First-principles data

With r2SCAN+rVV10, we obtain for a rearranged form of hydroxylated hexagonal La2O3(0001), with OH, after replacing 7.5 OH per nm² by Br (1.20 nm² cell) (remark: a rebuilt layer, which a real surface needn't reach; from a provisional projection) an ICOHP averaged over the bonds from added Br to its La neighbours (4 bonded, one or more over 0.6 Å higher than the Br) of -1.52 eV and an average ICOBI-derived bond order between added Br and its bonded La neighbors (4 in all, at least one more than 0.6 Å above it) of 0.24.